According to r2SCAN+rVV10, InSnSiN3 [Pna21] has a mass per unit volume of 5.45 g/cm3, an energy relative to the most stable decomposition products of 57 meV per atom and an atomization energy per atom of 4.74 eV atom⁻¹.
At the r2SCAN+rVV10 level, PdGaS3 [R-3m] shows a mass per unit volume of 4.76 g/cm3, an energy relative to the most stable decomposition products of 120 meV per atom, an atomization energy per atom of 3.83 eV atom⁻¹ and a Fermi-level density of states of 0.22 per eV per atom.
According to r²SCAN, CsPF6 [F-43m] has a mass per unit volume of 2.59 g/cm3, an energy relative to the most stable decomposition products of 23 meV per atom and an atomization energy per atom of 4.18 eV atom⁻¹.
At the r2SCAN+rVV10 level, monoclinic Au2Co2Se5 [Pm, No. 6] shows a mass per unit volume of 8.83 g/cm3, an energy relative to the most stable decomposition products of 36 meV per atom, an atomization energy per atom of 3.68 eV atom⁻¹ and a Fermi-level density of states of 0.25 per eV per atom.